{"compound": "LaTe₃", "system": "substitutional S on the Te site (S_Te) (5-fold site) in a sheet, 1-in-24 replacement", "method": "GGA-PBE", "a [angstrom]": 4.413, "thickness d from the bottommost to the topmost atom [angstrom]": 9.550, "average of the 5 shortest interatomic distances from the doping site [angstrom]": 3.151, "per-atom area change ΔA/A_0 [%]": -0.764}
{"compound": "MgAl₂", "space_group": "P-3m1", "system": "(0001) surface, 14.3 Å thin film", "method": "GGA-PBE", "γ_surf [J/m^2]": 0.93}
{"compound": "Ga3SbS4", "space_group": "I4/mmm", "system": "Sn substituting for Sb, 1 in 4", "method": "PET-MAD-S 1.6 (machine-learned potential)", "substitutional energy [eV]": -0.75}
{"compound": "ordered Bi₂S₂.₅Te₀.₅", "space_group": "C2/m", "method": "revTPSS", "m_e* [m₀]": 0.19}
{"compound": "MgO", "system": "(001) surface, 12.6 Å thin film", "method": "rSCAN", "EA [eV]": 1.25, "expt.": "MgO (Fm-3m): electron affinity = 1 eV"}
{"compound": "K₂TiF₆", "space_group": "P-3m1", "method": "HSE06 hybrid DFT", "calculated maximum gap around the Fermi energy [eV]": 6.914, "calculated energy of the lowest unoccupied state relative to the highest occupied state [eV]": 6.914}
{"compound": "NbSn2S6", "space_group": "P-3m1", "method": "LDA (VWN)", "near-Fermi-level density of states (DOS, window half-width ≈ 0.4 eV) [states/eV per atom]": 0.230}
{"compound": "ordered Al₂.₅Ga₀.₅N₂P", "space_group": "P31m", "method": "HSE06@PBE", "calculated VBM–CBM gap [eV]": 1.86}
{"compound": "Ga₂AlAsSb₂", "space_group": "P3m1", "method": "GGA-PBE", "lowest ω_opt(Γ) (< 0 if imaginary) [1/cm]": 42.69}
{"compound": "CuCrS₂", "space_group": "R3m", "system": "substitutional Sn on the Cr site (Sn_Cr), 1-in-7 replacement", "method": "r2SCAN meta-GGA", "a [angstrom]": 3.573, "lattice parameter c [angstrom]": 18.29, "average of the 7 shortest interatomic distances from the doping site [angstrom]": 2.674, "change in average atomic volume [%]": 3.193}
{"compound": "ordered TiTa₀.₅Nb₀.₅Co₆", "space_group": "I4/mmm", "method": "GGA-PBEsol", "density [g/cm3]": 9.956, "mean distance to the closest neighbouring atom [angstrom]": 2.496, "a [angstrom]": 5.030, "lattice parameter c [angstrom]": 14.20, "Nb–neighbour distance averaged over the 12 closest atoms [angstrom]": 2.527, "Ta–neighbour distance averaged over the 12 closest atoms [angstrom]": 2.528}
{"compound": "LiF", "system": "(001) surface, 16.0 Å thin film", "method": "rSCAN", "remark": "doubtful: it includes the strain energy of another functional's geometry", "γ_surf [J/m^2]": 0.46, "expt.": "LiF (Fm-3m): surface energy = 0.34 J/m² (single crystal)"}